Calculated properties

Compound & Symmetry & Case & Method & Result \\
\hline
RbLiCdS$_2$ & C2/m & (010) facet, 6.3 Å slab & r²SCAN & theoretical band gap 1.56 eV \\
CaAs$_2$ & Pnma & (010) facet, 9.4 Å slab & rSCAN & valence band maximum below the vacuum level 4.10 eV \\
Nb3WS8 & Cm & Sc substituting for Nb (site 2 of 3), 1 in 9 & r²SCAN+rVV10 & N(E) within ~0.4 eV of E$_F$ 0.487 states/eV per atom \\
Ba$_2$Se$_3$ & P$\bar{1}$ & (010) facet, 19.6 Å slab & r²SCAN+SOC & valence band maximum below the vacuum level 3.58 eV \\
GeS2 & I-42d & Mg substituting for Ge, 1 in 10 & r²SCAN+rVV10 & substitution energy 0.82 eV \\
A15 Ta$_3$Au & Pm$\bar{3}$n & - & r²SCAN+SOC & N(E) within ~0.4 eV of E$_F$ 1.029 states/eV per atom \\
La8Ge5Te & I-4 & Pb substituting for Ge (site 1 of 2), 1 in 10 & AM05 & N(E) within ~0.4 eV of E$_F$ 0.738 states/eV per atom \\
La4InGa2 & R-3m & (10-11) surface, 13.4 Å film & LDA & N(E) within ~0.2 eV of E$_F$ 0.873 states/eV per atom \\